Computed values

1. Ti10Ga3As3 (space group P-62m, no. 189), neutral Ga antisite on the Ti site (next to 3 As, 3 Ga and 2 Ti), 48-atom cell, from the pure elements: PET-OMat-S (machine-learned potential) defect formation energy 1.45 eV
2. ZrSn3S7Se (space group P3m1, no. 156), neutral Sn monovacancy (site 2 of 3), 36-atom cell, from the pure elements: rVV10 defect formation energy 4.72 eV
3. NbRuNiAl (space group I-4m2, no. 119), neutral Al antisite on the Ni site, 32-atom cell, from the pure elements: DFT (PBEsol) defect formation energy 0.28 eV
4. VMoMnFeAl (space group R3m), neutral Mn vacancy, 35-atom cell, from the pure elements: DFT (PBEsol) defect formation energy 2.22 eV